compound, case, theory, remark, result
gas-phase ligand exchange Al(CH3CH(CH3)O)(CH3)2 + Si2H6 → AlH(CH3CH(CH3)O)(CH3) + CH3SiH2SiH3, -, ωB97M-V//ωB97X-D3(BJ), -, Eckart tunneling coefficient of the highest-lying transition state at 100 °C 1.1; Eckart tunneling coefficient of the highest-lying transition state at 200 °C 1.1; Eckart tunneling coefficient of the highest-lying transition state at 300 °C 1; Eckart tunneling coefficient of the highest-lying transition state at 400 °C 1
gas-phase formation of Ti(SiH3)Cl3 and SiH3Cl from TiCl4 and Si2H6 by silylation, -, ωB97M-V//ωB97X-D3(BJ), -, Eckart tunneling coefficient of the highest-lying transition state at 100 °C 1.1; Eckart tunneling coefficient of the highest-lying transition state at 200 °C 1; Eckart tunneling coefficient of the highest-lying transition state at 300 °C 1; Eckart tunneling coefficient of the highest-lying transition state at 400 °C 1
gas-phase protolysis Ru(C2H5)Cp(CO)2 + N2H4 → Ru(NH2NH)Cp(CO)2 + C2H6, -, ωB97M-V//ωB97X-D3(BJ), -, Eckart tunneling coefficient of the highest-lying transition state at 100 °C 6.9; Eckart tunneling coefficient of the highest-lying transition state at 200 °C 2.7; Eckart tunneling coefficient of the highest-lying transition state at 300 °C 1.9; Eckart tunneling coefficient of the highest-lying transition state at 400 °C 1.6
gas-phase reaction Hf(CH3O)3Cp + Si(NH2)4 → Hf(CH3O)2(NH2)Cp + Si(NH2)3(OCH3), second reactant: a molecular model of an amino group; surface modeled: silicon nitride, ωB97M-V//ωB97X-D3(BJ), "another of the model's groups binds in the highest saddle, which may lie too low", Eckart tunneling coefficient of the highest-lying transition state at 100 °C 1; Eckart tunneling coefficient of the highest-lying transition state at 200 °C 1; Eckart tunneling coefficient of the highest-lying transition state at 300 °C 1; Eckart tunneling coefficient of the highest-lying transition state at 400 °C 1
gas-phase reaction SiCl(CH3)3 + SiH3NHSiH3 → Si(CH3)3(N(SiH3)2) + HCl, second reactant: a molecular model of an imide bridge; surface modeled: silicon nitride, ωB97M-V//ωB97X-D3(BJ), -, Eckart tunneling coefficient of the highest-lying transition state at 100 °C 1; Eckart tunneling coefficient of the highest-lying transition state at 200 °C 1; Eckart tunneling coefficient of the highest-lying transition state at 300 °C 1; Eckart tunneling coefficient of the highest-lying transition state at 400 °C 1
the gas-phase ligand exchange Pt(MeCp)(CH3)3 + BCl3 → Pt(MeCp)(CH3)2Cl + BCl2CH3, -, ωB97M-V//ωB97X-D3(BJ), -, Eckart tunneling coefficient of the highest-lying transition state at 100 °C 1; Eckart tunneling coefficient of the highest-lying transition state at 200 °C 1; Eckart tunneling coefficient of the highest-lying transition state at 300 °C 1; Eckart tunneling coefficient of the highest-lying transition state at 400 °C 1
gas-phase oxidative addition WCp2 + SiH4 → WH(SiH3)Cp2, -, ωB97M-V//ωB97X-D3(BJ), spin-contaminated, Eckart κ(T) at T = 100 °C for the highest TS of the reaction on the singlet surface 1.1; Eckart κ(T) at T = 200 °C for the highest TS of the reaction on the singlet surface 1; Eckart κ(T) at T = 300 °C for the highest TS of the reaction on the singlet surface 1; Eckart κ(T) at T = 400 °C for the highest TS of the reaction on the singlet surface 1
gas-phase addition of CH3OH to RuO4 to form RuO2(OHCH2O)(OH), -, ωB97M-V//ωB97X-D3(BJ), spin-contaminated, Eckart tunneling coefficient of the highest-lying transition state at 100 °C 3; Eckart tunneling coefficient of the highest-lying transition state at 200 °C 1.9; Eckart tunneling coefficient of the highest-lying transition state at 300 °C 1.5; Eckart tunneling coefficient of the highest-lying transition state at 400 °C 1.4